[DFT (PBE)] δ′-Ti2N (I4_1/amd), (001) face, d_slab = 11.0 Å: density of states within about 0.2 eV of the Fermi level = 0.607 states/eV per atom
[DFT (PBEsol)] Ni2Cu3 (C2/m), (001) face, d_slab = 11.8 Å: work function = 4.7 eV
[HSE06@PBE] AlB2N3 (Cm), (010) face, d_slab = 5.3 Å: ionization energy = 6.1 eV
[MACE-MPA-0 (machine-learned potential)] Fe3PtNi2 (C2/m): lowest optical phonon at the zone centre (negative if imaginary) = 118.0 cm⁻¹
[WC] Li4NH, (001) film, about 10 Å thick: ionization energy = 2.4 eV
[DFT (PBEsol)] FeB-type YNi (Pnma), (010) surface, 8.1 Å film: work function = 3.5 eV
[hybrid DFT (HSE06)] MgCl2, nanosheet: calculated band gap = 7.5 eV
[DFT (PBEsol)] ZrTiO4 (P2_1/m), (010) face, d_slab = 5.8 Å: surface energy = 0.4 J/m2